We ran PBEsol on Ir₃Be₂Si [P3̄m1, No. 164] and found that its net magnetization is 0.00 μ_B/atom.

We ran r2SCAN on ThNi2Si2 [I4/mmm] and found that its bandwidth of hyperbolic dispersion is 0.00 eV, its chroma is 3, its color coordinate L* is 75, its colour coordinate a* is -2, its colour coordinate b* is 2 and its minimum plasma energy over polarizations is 4.21 eV.

We ran r²SCAN+rVV10 on K₃Be₂F₇ [C2, No. 5] and found that its frequency of the softest optical mode at the Brillouin-zone center is 34 cm^-1 and its maximum zone-center phonon frequency with LO-TO splitting is 966 cm^-1.

When Ca2AuIn [P4/mmm] is calculated with PBE, the density is 6.13 g/cm³, the decomposition energy (negative if stable) is 17 meV per atom, the E_coh is 2.92 eV per atom and the total density of states (TDOS) at E_F is 0.61 per eV per atom.

When Zr₂CN [P4/mmm, No. 123] is calculated with PBEsol, Reuss's bound at 300 K, the PBEsol Reuss bulk modulus K_R at 300 K is 246 GPa.

When Na8Pd3As [R3m] is calculated with r2SCAN, the heat of formation is -0.18 eV per atom.

When CsRhSb [P4/nmm] is calculated with r2SCAN, the lowest principal value of ρ_e-ph at 300 K from the r2SCAN functional is 30.03 micro-ohm cm, the maximum-to-minimum directional resistivity ratio from the r²SCAN functional is 5.87, the phonon-limited resistivity at 77 K from the Ziman formula (r2SCAN) is 8.60 micro-ohm cm, the temperature coefficient of resistivity (TCR) due to electron-phonon scattering at 300 K, calculated with r2SCAN is 0.346 % per K, the electron transport lifetime τ_tr at 300 K (Drude model, r2SCAN) is 16.0 fs and the intraband plasma energy at the r2SCAN level is 2.72 eV.

When Th3NiGa2Al3 [P-62m] is calculated with r2SCAN, the heat of formation is -0.59 eV per atom.